Computed values

MgZn(CN2)2 (C2/m) / DFT-HSE06 / theoretical direct band gap: 4.40 eV / decomposition energy ΔEd (compound minus competing phases): 42 meV/atom
LaReC2 (Amm2) / the learned potential PET-MAD, at its own relaxed structure and not DFT's / volume per atom (ML potential): 15.78 A^3/atom / E_f (MLIP): 0.015 eV/atom / ΔE above competing phases (ML potential): 269 meV/atom
NaTlSe3 (Cmc21) / DFT-HSE06 / theoretical band gap Eg: 0.8 eV
VWO4 (I41md) / DFT-r2SCAN / cell volume per atom: 11 A^3/atom